formula & symmetry & functional & peak thermoelectric power factor (PF) for electrons at 300 K with a constant relaxation time of 10 fs [μW/(cm K²)] & (S²σ)_max for electron doping along the highest-PF axis (CRTA, τ = 10 fs, T = 300 K) [μW/(cm K²)] & p-type PF_max (300 K, τ = 10 fs) [μW/(cm K²)] & peak thermoelectric power factor (PF) for holes along the most favourable axis at 300 K with a constant relaxation time of 10 fs [μW/(cm K²)] & Seebeck coefficient S at 300 K and zero doping [μV K⁻¹] & electron conductivity effective mass m*c (n = 10²⁰ cm⁻³, T = 300 K) [m_e] \\
\hline
tetragonal InTe & I4/mcm & Boltzmann transport at a constant relaxation time (r²SCAN's bands fitted to HSE06's, with spin-orbit coupling) & 11.0 & 11.4 & 3.6 & 5.0 & -86 & 0.27 \\